Relaxed structures from a DFT study of Fe on Mo's site beside a vacancy of Se in free-standing monolayer 2H-MoSe2

They can include metastable forms and reference structures, such as a clean host or a free molecule. Learned potentials proposed many of the starting structures, and made any amorphous part.

A slab (FeMo35Se71, charge -1, net moment 1 μB), relaxed in HSE06:
107
Lattice="19.6876 0 0 -9.8438 17.05 0 0 0 19" pbc="T T F"
Se 0 1.871 7.824
Se 3.255 1.913 7.84
Se 16.433 1.913 7.84
Se -1.659 4.788 7.786
Se 1.659 4.788 7.786
Se -8.2 16.054 7.807
Se 8.199 16.054 7.807
Se 6.554 1.9 7.893
Se 9.844 1.899 7.913
Se 13.134 1.9 7.893
Se 4.92 4.739 7.889
Se 8.2 4.731 7.918
Se 11.487 4.731 7.918
Se 14.768 4.739 7.889
Se -3.288 7.591 7.884
Se 0 7.627 7.852
Se 3.288 7.591 7.884
Se 6.56 7.568 7.909
Se 9.844 7.562 7.918
Se 13.128 7.568 7.909
Se -4.919 10.414 7.898
Se -1.643 10.441 7.886
Se 1.643 10.441 7.886
Se 4.919 10.414 7.898
Se 8.196 10.391 7.904
Se 11.492 10.391 7.904
Se -6.553 13.235 7.866
Se 6.553 13.235 7.866
Se 9.844 13.197 7.856
Se -3.28 13.265 7.892
Se 0 13.275 7.894
Se 3.28 13.265 7.892
Se -4.916 16.095 7.858
Se -1.641 16.112 7.899
Se 1.641 16.111 7.899
Se 4.916 16.095 7.858
Fe 9.843 16.929 9.321
Mo -1.538 2.945 9.393
Mo 1.537 2.946 9.393
Mo 3.271 -0.001 9.469
Mo 6.542 0.002 9.535
Mo 13.145 0.002 9.535
Mo 16.417 -0.002 9.469
Mo 4.889 2.845 9.519
Mo 14.798 2.845 9.519
Mo -3.257 5.683 9.52
Mo 0 5.699 9.46
Mo 3.257 5.684 9.52
Mo -1.64 8.539 9.524
Mo 1.64 8.539 9.524
Mo 9.844 11.339 9.542
Mo -6.554 11.362 9.545
Mo -3.282 11.372 9.543
Mo 0 11.378 9.539
Mo 3.282 11.372 9.543
Mo 6.555 11.362 9.545
Mo 8.219 14.145 9.494
Mo 11.469 14.145 9.494
Mo -4.934 14.213 9.526
Mo -1.643 14.215 9.545
Mo 1.643 14.215 9.545
Mo 4.934 14.213 9.526
Mo 9.844 0.004 9.554
Mo 8.19 2.835 9.559
Mo 11.497 2.834 9.559
Mo 6.547 5.677 9.557
Mo 9.844 5.672 9.569
Mo 13.14 5.677 9.557
Mo -4.915 8.522 9.551
Mo 4.915 8.522 9.551
Mo 8.197 8.509 9.562
Mo 11.49 8.509 9.562
Se -8.321 16.182 11.035
Se 8.32 16.182 11.036
Se 3.12 1.915 11.089
Se 16.567 1.915 11.089
Se -1.559 4.707 11.149
Se 1.559 4.708 11.149
Se 0 7.567 11.148
Se 6.514 1.891 11.189
Se 9.844 1.892 11.206
Se 13.174 1.891 11.189
Se 4.88 4.721 11.183
Se 8.188 4.726 11.21
Se 11.5 4.726 11.21
Se 14.808 4.721 11.183
Se -3.258 7.565 11.182
Se 3.258 7.566 11.182
Se 6.547 7.569 11.208
Se 9.844 7.569 11.214
Se 13.141 7.569 11.208
Se -4.916 10.421 11.198
Se -1.638 10.422 11.186
Se 1.638 10.423 11.186
Se 4.916 10.421 11.198
Se 8.197 10.413 11.199
Se 11.491 10.413 11.199
Se 9.844 13.249 11.17
Se -6.581 13.276 11.18
Se -3.296 13.273 11.186
Se 0 13.269 11.193
Se 3.296 13.273 11.186
Se 6.581 13.277 11.18
Se -4.974 16.118 11.163
Se -1.658 16.11 11.192
Se 1.658 16.11 11.192
Se 4.973 16.118 11.163

A slab (FeMo35Se71, charge -2, net moment 4 μB), relaxed in r2SCAN+rVV10:
107
Lattice="19.822 0 0 -9.911 17.1663 0 0 0 19" pbc="T T F"
Se 0 1.878 7.786
Se 3.305 1.913 7.803
Se 16.516 1.912 7.803
Se -1.666 4.791 7.793
Se 1.666 4.789 7.795
Se -8.249 16.178 7.797
Se -4.943 16.201 7.844
Se 4.941 16.2 7.844
Se 8.248 16.176 7.795
Se 6.606 1.913 7.87
Se 9.911 1.911 7.889
Se 13.215 1.913 7.87
Se 4.957 4.776 7.87
Se 8.259 4.772 7.898
Se 11.563 4.772 7.897
Se 14.864 4.775 7.87
Se -3.307 7.635 7.875
Se 0 7.65 7.853
Se 3.306 7.635 7.875
Se 6.607 7.633 7.899
Se 9.911 7.632 7.907
Se 13.215 7.633 7.898
Se -4.952 10.486 7.89
Se -1.653 10.495 7.878
Se 1.652 10.495 7.878
Se 4.951 10.486 7.89
Se 8.256 10.488 7.901
Se 11.565 10.489 7.901
Se -6.599 13.336 7.864
Se -3.299 13.346 7.878
Se 3.298 13.345 7.878
Se 6.598 13.335 7.864
Se 9.911 13.34 7.871
Se 0 13.35 7.878
Se -1.647 16.211 7.873
Se 1.647 16.211 7.874
Fe -0.002 0.104 9.384
Mo -1.589 2.883 9.382
Mo 1.589 2.882 9.384
Mo 3.309 0.016 9.458
Mo 16.512 0.014 9.458
Mo 4.93 2.864 9.505
Mo 8.251 2.858 9.542
Mo 11.571 2.858 9.542
Mo 14.891 2.863 9.505
Mo -3.284 5.714 9.512
Mo 0 5.713 9.473
Mo 3.284 5.713 9.513
Mo 6.596 5.721 9.546
Mo 13.225 5.721 9.546
Mo -4.945 8.579 9.547
Mo -1.649 8.582 9.526
Mo 1.648 8.582 9.526
Mo 4.944 8.579 9.548
Mo -6.593 11.447 9.546
Mo -3.299 11.443 9.54
Mo 0 11.444 9.536
Mo 3.298 11.443 9.541
Mo 6.592 11.446 9.547
Mo 9.91 11.449 9.549
Mo -4.956 14.306 9.521
Mo -1.65 14.305 9.533
Mo 1.649 14.305 9.533
Mo 4.955 14.306 9.521
Mo 8.252 14.279 9.507
Mo 11.569 14.28 9.507
Mo -3.306 17.163 9.518
Mo 0 17.164 9.536
Mo 3.305 17.163 9.518
Mo 9.911 5.72 9.557
Mo 8.254 8.583 9.559
Mo 11.567 8.583 9.559
Se 3.182 1.914 11.107
Se 16.642 1.913 11.105
Se -1.59 4.691 11.132
Se 1.59 4.691 11.132
Se -8.326 16.31 11.067
Se 8.324 16.307 11.067
Se 6.568 1.903 11.177
Se 9.911 1.903 11.194
Se 13.253 1.903 11.177
Se 4.921 4.752 11.178
Se 8.247 4.76 11.204
Se 11.575 4.76 11.204
Se 14.9 4.751 11.178
Se -3.281 7.605 11.187
Se 0 7.597 11.161
Se 3.281 7.605 11.187
Se 6.594 7.625 11.208
Se 9.911 7.63 11.214
Se 13.228 7.625 11.207
Se -4.946 10.491 11.203
Se -1.648 10.483 11.191
Se 1.647 10.483 11.192
Se 4.944 10.49 11.203
Se 8.253 10.503 11.206
Se 11.568 10.503 11.206
Se -6.613 13.374 11.189
Se -3.309 13.36 11.187
Se 0 13.353 11.191
Se 3.308 13.36 11.187
Se 6.612 13.374 11.189
Se 9.911 13.387 11.181
Se -4.991 16.234 11.153
Se -1.663 16.216 11.186
Se 1.662 16.216 11.186
Se 4.99 16.234 11.153

A slab (FeMo35Se71, charge -2, net moment 2 μB), relaxed in r2SCAN+rVV10:
107
Lattice="19.822 0 0 -9.911 17.1663 0 0 0 19" pbc="T T F"
Se 3.375 1.906 7.788
Se 6.639 1.905 7.844
Se 9.92 1.902 7.843
Se 13.205 1.899 7.841
Se 16.487 1.874 7.8
Se -1.662 4.777 7.805
Se 1.673 4.769 7.811
Se 8.269 4.772 7.842
Se 11.569 4.769 7.843
Se 3.302 7.649 7.828
Se 6.61 7.637 7.843
Se 9.915 7.637 7.847
Se 13.217 7.636 7.843
Se -3.306 7.653 7.83
Se -4.953 10.498 7.842
Se -1.651 10.488 7.838
Se 1.638 10.484 7.838
Se 4.937 10.482 7.841
Se 8.254 10.498 7.844
Se 11.565 10.504 7.845
Se -3.299 13.349 7.845
Se -0.007 13.343 7.841
Se 3.279 13.336 7.84
Se 6.554 13.314 7.817
Se -6.593 13.354 7.824
Se -4.928 16.207 7.834
Se -1.64 16.205 7.838
Se 1.645 16.201 7.839
Se 4.928 16.189 7.843
Se 8.219 16.171 7.843
Se 4.961 4.788 7.86
Se 14.877 4.772 7.863
Se -0.001 7.604 7.865
Se 9.901 13.369 7.868
Se -8.272 16.265 7.914
Mo 16.451 0.006 9.501
Mo 3.411 0.072 9.5
Se 0.02 1.53 9.494
Mo 14.851 2.836 9.5
Mo 4.993 2.857 9.499
Mo 8.279 2.863 9.499
Mo 11.564 2.858 9.499
Mo 1.902 2.95 9.5
Mo 17.951 2.968 9.501
Mo 0.003 5.668 9.5
Mo 6.623 5.735 9.499
Mo 9.918 5.725 9.498
Mo 13.213 5.729 9.499
Mo -3.287 5.774 9.5
Mo 3.294 5.777 9.499
Mo -4.951 8.593 9.499
Mo -1.663 8.589 9.499
Mo 1.66 8.587 9.499
Mo 4.946 8.584 9.498
Mo 8.258 8.592 9.498
Mo 11.569 8.593 9.499
Mo -3.296 11.442 9.499
Mo -0.006 11.438 9.499
Mo 3.282 11.434 9.499
Mo 6.581 11.432 9.499
Mo 9.907 11.445 9.499
Mo -6.597 11.455 9.499
Mo -8.195 14.3 9.499
Mo -4.952 14.298 9.499
Mo -1.647 14.302 9.499
Mo 1.638 14.296 9.499
Mo 4.929 14.272 9.499
Mo 8.143 14.258 9.499
Fe 9.81 16.462 9.498
Mo -3.277 17.153 9.5
Mo 0.004 17.156 9.499
Mo 3.284 17.152 9.5
Se 4.961 4.788 11.138
Se 14.877 4.773 11.136
Se -0.001 7.605 11.133
Se 9.901 13.369 11.13
Se -8.276 16.266 11.085
Se 3.375 1.906 11.212
Se 6.639 1.905 11.155
Se 9.919 1.902 11.155
Se 13.204 1.899 11.158
Se 16.486 1.874 11.201
Se -1.662 4.779 11.196
Se 1.673 4.769 11.188
Se 8.269 4.773 11.155
Se 11.569 4.769 11.154
Se 3.302 7.65 11.17
Se 6.61 7.638 11.154
Se 9.915 7.637 11.15
Se 13.217 7.636 11.154
Se -3.306 7.654 11.168
Se -4.953 10.498 11.155
Se -1.651 10.488 11.159
Se 1.638 10.484 11.16
Se 4.937 10.481 11.156
Se 8.254 10.497 11.153
Se 11.564 10.503 11.152
Se -3.299 13.349 11.154
Se -0.007 13.343 11.157
Se 3.279 13.336 11.158
Se 6.554 13.314 11.181
Se -6.593 13.354 11.175
Se -4.928 16.206 11.165
Se -1.64 16.205 11.161
Se 1.644 16.201 11.16
Se 4.928 16.188 11.157
Se 8.222 16.171 11.155

A slab (FeMo35Se71, charge -2, net moment 4 μB), relaxed in r2SCAN+rVV10:
107
Lattice="19.822 0 0 -9.911 17.1663 0 0 0 19" pbc="T T F"
Se 3.296 1.881 7.81
Se 6.609 1.899 7.802
Se 9.911 1.902 7.79
Se 13.213 1.899 7.801
Se 16.527 1.878 7.81
Se -1.655 4.761 7.801
Se 1.654 4.76 7.801
Se 4.94 4.77 7.822
Se 8.256 4.768 7.792
Se 11.566 4.768 7.792
Se 14.881 4.768 7.822
Se -3.301 7.643 7.791
Se -0.001 7.613 7.821
Se 3.298 7.643 7.791
Se 6.604 7.633 7.796
Se 9.91 7.637 7.798
Se 13.217 7.633 7.796
Se -4.949 10.492 7.799
Se -1.648 10.489 7.793
Se 1.645 10.489 7.793
Se 4.945 10.491 7.799
Se 8.258 10.505 7.809
Se 11.562 10.505 7.809
Se -6.588 13.347 7.804
Se -3.298 13.348 7.804
Se -0.002 13.347 7.794
Se 3.294 13.347 7.803
Se 6.583 13.345 7.803
Se -4.949 16.201 7.818
Se -1.651 16.206 7.795
Se 1.649 16.206 7.794
Se 4.948 16.199 7.818
Se 9.909 13.383 7.872
Se -8.276 16.267 7.93
Se 8.271 16.26 7.923
Mo 8.265 2.858 9.448
Mo 11.556 2.858 9.448
Mo 9.91 5.721 9.446
Mo -0.001 17.159 9.449
Mo 3.4 0.024 9.519
Mo 16.425 0.018 9.518
Mo 4.973 2.848 9.469
Mo 14.848 2.846 9.469
Mo 1.83 2.968 9.529
Mo 17.992 2.969 9.529
Mo -0.001 5.7 9.474
Mo 6.611 5.728 9.451
Mo 13.21 5.727 9.452
Mo -3.289 5.769 9.468
Mo 3.288 5.77 9.468
Mo -4.95 8.587 9.453
Mo -1.66 8.594 9.457
Mo 1.657 8.594 9.457
Mo 4.948 8.586 9.453
Mo 8.254 8.588 9.453
Mo 11.567 8.588 9.453
Mo -6.588 11.44 9.464
Mo -3.291 11.439 9.456
Mo -0.001 11.443 9.453
Mo 3.288 11.439 9.456
Mo 6.585 11.439 9.464
Mo 9.91 11.44 9.474
Mo -8.169 14.266 9.513
Mo -4.937 14.286 9.476
Mo -1.643 14.301 9.455
Mo 1.64 14.3 9.455
Mo 4.933 14.284 9.476
Mo 8.163 14.263 9.513
Mo -3.285 17.153 9.463
Mo 3.284 17.153 9.463
Fe 9.903 16.413 9.616
Se 0 1.617 10.319
Se 6.632 1.907 11.116
Se 9.911 1.904 11.103
Se 13.189 1.906 11.116
Se 4.957 4.783 11.103
Se 8.261 4.769 11.103
Se 11.56 4.768 11.103
Se 14.864 4.781 11.103
Se -0.001 7.631 11.105
Se 6.605 7.631 11.107
Se 9.91 7.629 11.102
Se 13.215 7.631 11.107
Se -3.307 7.656 11.126
Se 3.304 7.656 11.126
Se -4.941 10.483 11.114
Se -1.645 10.491 11.116
Se 1.642 10.491 11.116
Se 4.938 10.482 11.114
Se 8.251 10.485 11.118
Se 11.569 10.486 11.118
Se -3.278 13.338 11.119
Se -0.001 13.345 11.113
Se 3.275 13.337 11.12
Se 9.909 13.345 11.126
Se -1.636 16.206 11.115
Se 1.635 16.205 11.114
Se 3.371 1.911 11.188
Se 16.452 1.908 11.187
Se -1.664 4.822 11.184
Se 1.663 4.822 11.183
Se -6.554 13.31 11.161
Se 6.549 13.307 11.161
Se -8.163 16.165 11.204
Se -4.898 16.187 11.153
Se 4.897 16.185 11.152
Se 8.159 16.159 11.21

A slab (FeMo35Se71, charge -2, net moment 2 μB), relaxed in r2SCAN+rVV10:
107
Lattice="19.822 0 0 -9.911 17.1663 0 0 0 19" pbc="T T F"
Se 3.318 1.934 7.808
Se 16.535 1.908 7.817
Se -1.653 4.792 7.801
Se 1.668 4.798 7.797
Se 6.571 13.312 7.844
Se 8.225 16.138 7.787
Se -8.292 16.204 7.834
Se -4.956 16.211 7.846
Se 4.935 16.192 7.843
Se 0.013 1.789 7.925
Se 6.61 1.913 7.883
Se 9.915 1.909 7.898
Se 13.224 1.908 7.88
Se 4.96 4.779 7.88
Se 8.263 4.767 7.904
Se 11.571 4.764 7.905
Se 14.877 4.767 7.882
Se -3.303 7.634 7.88
Se 3.305 7.64 7.875
Se 6.606 7.627 7.899
Se 9.915 7.622 7.908
Se 13.222 7.623 7.9
Se 0.001 7.653 7.861
Se -4.953 10.486 7.892
Se -1.655 10.498 7.882
Se 1.645 10.498 7.88
Se 4.944 10.479 7.889
Se 8.252 10.475 7.893
Se 11.571 10.477 7.894
Se -6.597 13.338 7.851
Se 3.286 13.342 7.878
Se 9.911 13.316 7.854
Se -3.304 13.351 7.884
Se -0.007 13.354 7.884
Se -1.653 16.215 7.884
Se 1.644 16.212 7.884
Fe 9.815 16.974 9.318
Mo -1.579 2.909 9.406
Mo 1.639 2.917 9.41
Mo 3.32 0.052 9.469
Mo 4.937 2.867 9.517
Mo 14.901 2.852 9.515
Mo -3.274 5.716 9.523
Mo 0.009 5.718 9.484
Mo 3.283 5.728 9.518
Mo -4.945 8.578 9.55
Mo -1.649 8.587 9.531
Mo 1.65 8.589 9.53
Mo 4.944 8.578 9.548
Mo -3.302 11.445 9.543
Mo -0.005 11.447 9.541
Mo 3.293 11.441 9.541
Mo 6.588 11.44 9.54
Mo 9.91 11.434 9.536
Mo -6.598 11.453 9.542
Mo 8.226 14.241 9.482
Mo -4.969 14.311 9.522
Mo -1.655 14.309 9.54
Mo 1.645 14.304 9.539
Mo 4.949 14.294 9.518
Mo 11.57 14.269 9.492
Mo -3.318 17.161 9.528
Mo -0.002 17.164 9.546
Mo 3.312 17.158 9.526
Mo 6.595 17.159 9.462
Mo 8.256 2.856 9.552
Mo 11.578 2.852 9.552
Mo 6.602 5.722 9.551
Mo 9.916 5.715 9.562
Mo 13.233 5.715 9.552
Mo 8.255 8.577 9.556
Mo 11.572 8.576 9.557
Se -8.412 16.343 11.002
Se 8.341 16.276 11.035
Se 3.196 1.925 11.132
Se 16.656 1.902 11.112
Se 6.574 1.902 11.187
Se 9.916 1.901 11.205
Se 13.261 1.896 11.186
Se -1.581 4.711 11.155
Se 1.601 4.719 11.156
Se 14.909 4.746 11.184
Se 4.925 4.762 11.183
Se 8.252 4.761 11.21
Se 11.581 4.757 11.21
Se -3.281 7.61 11.193
Se 0.002 7.607 11.167
Se 3.283 7.614 11.193
Se 6.596 7.626 11.209
Se 9.914 7.628 11.213
Se 13.231 7.622 11.21
Se -4.952 10.495 11.201
Se -1.652 10.488 11.197
Se 1.644 10.487 11.196
Se 4.944 10.488 11.202
Se 8.253 10.497 11.199
Se 11.567 10.499 11.199
Se -6.624 13.382 11.189
Se -3.319 13.364 11.188
Se -0.006 13.355 11.197
Se 3.304 13.355 11.19
Se 6.603 13.361 11.187
Se 9.904 13.371 11.158
Se -5.007 16.232 11.164
Se -1.669 16.217 11.194
Se 1.662 16.213 11.193
Se 4.99 16.216 11.16

A slab (FeMo35Se71, charge -2, net moment 4 μB), relaxed in HSE06:
107
Lattice="19.6876 0 0 -9.8438 17.05 0 0 0 19" pbc="T T F"
Se 0 1.883 7.792
Se 3.287 1.897 7.811
Se 16.401 1.897 7.812
Se -1.659 4.774 7.794
Se 1.659 4.774 7.794
Se -8.174 16.055 7.797
Se 8.174 16.055 7.797
Se 6.564 1.899 7.877
Se 9.844 1.898 7.897
Se 13.124 1.899 7.878
Se 4.925 4.745 7.877
Se 8.203 4.74 7.904
Se 11.484 4.74 7.905
Se 14.762 4.745 7.877
Se -3.286 7.589 7.883
Se 0 7.608 7.859
Se 3.285 7.589 7.883
Se 6.562 7.581 7.906
Se 9.844 7.579 7.915
Se 13.125 7.581 7.906
Se -4.918 10.416 7.899
Se -1.641 10.428 7.887
Se 1.641 10.428 7.887
Se 4.917 10.415 7.899
Se 8.199 10.414 7.909
Se 11.488 10.414 7.909
Se -6.551 13.24 7.875
Se 6.551 13.24 7.875
Se 9.844 13.243 7.881
Se -3.275 13.255 7.888
Se 0 13.261 7.889
Se 3.275 13.255 7.888
Se -4.899 16.088 7.851
Se -1.634 16.1 7.883
Se 1.633 16.1 7.883
Se 4.899 16.088 7.851
Fe 0 0.052 9.385
Mo -1.582 2.887 9.376
Mo 1.582 2.886 9.376
Mo 3.301 0.008 9.46
Mo 9.844 -0.001 9.538
Mo 16.387 0.007 9.46
Mo 4.9 2.846 9.503
Mo 8.196 2.839 9.543
Mo 11.492 2.839 9.543
Mo 14.787 2.846 9.503
Mo -3.264 5.68 9.512
Mo 0 5.685 9.469
Mo 3.264 5.68 9.512
Mo 6.553 5.683 9.546
Mo 13.135 5.683 9.546
Mo -4.913 8.522 9.549
Mo -1.638 8.529 9.527
Mo 1.638 8.529 9.527
Mo 4.913 8.522 9.549
Mo -6.548 11.365 9.549
Mo -3.276 11.366 9.544
Mo 0 11.368 9.539
Mo 3.276 11.366 9.544
Mo 6.547 11.365 9.549
Mo -4.919 14.208 9.524
Mo -1.638 14.208 9.537
Mo 1.638 14.208 9.537
Mo 4.919 14.208 9.524
Mo 8.195 14.173 9.509
Mo 11.492 14.173 9.509
Mo -3.28 17.047 9.52
Mo 3.28 17.047 9.52
Mo 9.844 5.681 9.558
Mo 8.199 8.523 9.56
Mo 11.489 8.523 9.56
Mo 9.844 11.365 9.55
Se 3.16 1.904 11.092
Se 16.528 1.904 11.092
Se -1.579 4.673 11.125
Se 1.579 4.672 11.125
Se -8.249 16.182 11.075
Se 8.249 16.181 11.076
Se 6.524 1.892 11.17
Se 9.844 1.892 11.188
Se 13.163 1.892 11.17
Se 4.888 4.72 11.17
Se 8.191 4.729 11.197
Se 11.496 4.729 11.197
Se 14.799 4.72 11.17
Se -3.26 7.556 11.18
Se 0 7.55 11.154
Se 3.259 7.556 11.18
Se 6.549 7.572 11.201
Se 9.844 7.576 11.208
Se 13.138 7.572 11.202
Se -4.912 10.419 11.199
Se -1.636 10.413 11.187
Se 1.636 10.413 11.187
Se 4.911 10.419 11.199
Se 8.197 10.428 11.201
Se 11.49 10.428 11.201
Se -6.566 13.279 11.184
Se -3.285 13.269 11.184
Se 0 13.263 11.188
Se 3.285 13.269 11.184
Se 6.565 13.279 11.184
Se 9.844 13.288 11.173
Se -4.948 16.123 11.151
Se -1.65 16.107 11.182
Se 1.649 16.107 11.182
Se 4.948 16.122 11.151

A slab (FeMo35Se71, charge -2, net moment 2 μB), relaxed in HSE06:
107
Lattice="19.6876 0 0 -9.8438 17.05 0 0 0 19" pbc="T T F"
Se 3.317 1.92 7.813
Se 16.409 1.885 7.821
Se -1.652 4.787 7.802
Se 1.661 4.796 7.791
Se 8.145 16.016 7.796
Se -8.207 16.095 7.841
Se 0.011 1.844 7.913
Se 6.576 1.897 7.895
Se 9.849 1.895 7.909
Se 13.127 1.891 7.888
Se 4.93 4.75 7.891
Se 8.209 4.736 7.913
Se 11.491 4.734 7.913
Se 14.772 4.738 7.89
Se -3.284 7.592 7.891
Se 0.001 7.609 7.876
Se 3.286 7.602 7.883
Se 6.564 7.578 7.909
Se 9.847 7.573 7.918
Se 13.13 7.576 7.909
Se -4.919 10.418 7.905
Se -1.643 10.43 7.896
Se 1.634 10.431 7.894
Se 4.91 10.411 7.902
Se 8.194 10.405 7.906
Se 11.492 10.408 7.907
Se -6.55 13.249 7.867
Se 3.261 13.25 7.895
Se 6.523 13.218 7.861
Se 9.844 13.226 7.873
Se -3.277 13.259 7.899
Se -0.006 13.262 7.9
Se -4.902 16.094 7.856
Se -1.635 16.102 7.898
Se 1.63 16.098 7.897
Se 4.885 16.072 7.853
Fe 9.761 16.853 9.337
Mo -1.6 2.917 9.39
Mo 1.674 2.927 9.404
Mo 3.327 0.041 9.476
Mo 4.915 2.846 9.52
Mo 14.791 2.832 9.513
Mo -3.255 5.687 9.525
Mo 0.008 5.684 9.487
Mo 3.264 5.706 9.516
Mo -1.641 8.534 9.538
Mo 1.642 8.537 9.535
Mo -6.553 11.375 9.548
Mo -0.005 11.37 9.55
Mo 6.541 11.359 9.549
Mo 9.842 11.354 9.543
Mo 8.165 14.13 9.497
Mo -4.928 14.212 9.53
Mo -1.641 14.211 9.549
Mo 1.633 14.206 9.549
Mo 4.909 14.195 9.53
Mo 11.492 14.168 9.5
Mo -3.282 17.042 9.536
Mo 3.282 17.041 9.533
Mo 6.525 17.028 9.467
Mo 8.206 2.839 9.556
Mo 11.499 2.835 9.554
Mo 6.562 5.686 9.553
Mo 9.85 5.678 9.564
Mo 13.14 5.68 9.553
Mo -4.915 8.524 9.555
Mo 4.914 8.524 9.553
Mo 8.2 8.52 9.561
Mo 11.493 8.519 9.561
Mo -3.279 11.367 9.551
Mo 3.27 11.363 9.551
Mo 0.001 17.047 9.553
Se -8.325 16.215 11.025
Se 8.264 16.151 11.049
Se 3.193 1.908 11.129
Se 16.532 1.896 11.097
Se -1.579 4.693 11.146
Se 1.606 4.704 11.148
Se 6.538 1.891 11.185
Se 9.851 1.891 11.203
Se 13.167 1.886 11.182
Se 4.894 4.734 11.174
Se 8.198 4.731 11.206
Se 11.502 4.727 11.204
Se 14.804 4.714 11.175
Se -3.264 7.564 11.191
Se 0.003 7.559 11.163
Se 3.265 7.57 11.191
Se 6.554 7.574 11.206
Se 9.847 7.576 11.209
Se 13.139 7.571 11.207
Se -4.92 10.425 11.201
Se -1.641 10.417 11.198
Se 1.632 10.416 11.198
Se 4.91 10.416 11.203
Se 8.197 10.423 11.199
Se 11.489 10.426 11.197
Se -6.577 13.289 11.187
Se -3.294 13.271 11.19
Se -0.005 13.263 11.2
Se 3.278 13.262 11.194
Se 6.552 13.262 11.194
Se 9.841 13.274 11.16
Se -4.956 16.117 11.171
Se -1.651 16.106 11.197
Se 1.649 16.103 11.195
Se 4.943 16.102 11.168

A slab (FeMo35Se71, charge -2, net moment 2 μB), relaxed in HSE06:
107
Lattice="19.6876 0 0 -9.8438 17.05 0 0 0 19" pbc="T T F"
Se 3.27 1.91 7.826
Se 16.416 1.911 7.826
Se -1.658 4.796 7.793
Se 1.657 4.796 7.793
Se -8.168 16.041 7.803
Se 8.17 16.043 7.804
Se -4.898 16.089 7.849
Se 4.899 16.09 7.85
Se -0.001 1.829 7.887
Se 6.559 1.9 7.887
Se 9.844 1.9 7.907
Se 13.128 1.9 7.888
Se 4.919 4.746 7.885
Se 8.2 4.736 7.912
Se 11.487 4.736 7.912
Se 14.767 4.747 7.885
Se -3.284 7.597 7.883
Se 0 7.629 7.856
Se 3.284 7.597 7.883
Se 6.558 7.576 7.906
Se 9.844 7.57 7.915
Se 13.129 7.576 7.906
Se -4.913 10.414 7.897
Se -1.64 10.44 7.887
Se 1.64 10.44 7.887
Se 4.913 10.415 7.897
Se 8.194 10.402 7.902
Se 11.493 10.402 7.902
Se -6.533 13.229 7.857
Se 6.534 13.229 7.858
Se 9.844 13.217 7.864
Se -3.27 13.261 7.89
Se 0 13.272 7.893
Se 3.271 13.261 7.891
Se -1.635 16.108 7.894
Se 1.635 16.108 7.894
Fe 9.846 16.791 9.327
Mo -1.572 2.939 9.389
Mo 1.57 2.938 9.388
Mo 3.311 0.005 9.465
Mo 9.844 0.003 9.549
Mo 16.376 0.008 9.465
Mo 4.896 2.848 9.51
Mo 14.791 2.849 9.511
Mo -3.259 5.695 9.518
Mo -0.001 5.712 9.469
Mo 3.258 5.695 9.518
Mo -4.913 8.526 9.549
Mo -1.639 8.544 9.527
Mo 1.638 8.544 9.527
Mo 4.912 8.526 9.549
Mo 9.844 11.35 9.537
Mo -6.546 11.364 9.543
Mo -3.275 11.371 9.544
Mo 0 11.379 9.541
Mo 3.276 11.371 9.544
Mo 6.546 11.364 9.543
Mo 8.181 14.144 9.489
Mo 11.507 14.142 9.489
Mo -4.92 14.207 9.524
Mo -1.638 14.215 9.543
Mo 1.638 14.215 9.543
Mo 4.921 14.207 9.524
Mo -3.289 17.047 9.53
Mo 3.289 17.047 9.53
Mo 8.193 2.838 9.552
Mo 11.494 2.838 9.552
Mo 6.55 5.683 9.551
Mo 9.843 5.678 9.562
Mo 13.137 5.683 9.551
Mo 8.196 8.517 9.558
Mo 11.491 8.517 9.558
Se -8.291 16.169 11.033
Se 8.293 16.17 11.033
Se 3.141 1.919 11.089
Se 16.545 1.92 11.09
Se -1.571 4.71 11.144
Se 1.57 4.709 11.144
Se 6.518 1.893 11.179
Se 9.844 1.895 11.199
Se 13.169 1.893 11.179
Se 4.883 4.725 11.174
Se 8.189 4.73 11.203
Se 11.498 4.73 11.203
Se 14.804 4.725 11.174
Se -3.259 7.57 11.184
Se 0 7.572 11.155
Se 3.258 7.569 11.183
Se 6.548 7.573 11.203
Se 9.844 7.575 11.207
Se 13.139 7.574 11.203
Se -4.912 10.422 11.197
Se -1.636 10.424 11.19
Se 1.636 10.424 11.19
Se 4.912 10.422 11.197
Se 8.197 10.423 11.193
Se 11.49 10.423 11.193
Se -6.564 13.273 11.183
Se -3.287 13.272 11.186
Se 0 13.27 11.194
Se 3.287 13.272 11.186
Se 6.565 13.274 11.183
Se 9.844 13.268 11.152
Se -4.956 16.115 11.164
Se -1.653 16.111 11.19
Se 1.653 16.111 11.19
Se 4.957 16.116 11.164
